Er₃RhB₄ (P6̄m2)
functional: r²SCAN
bulk modulus: 148 GPa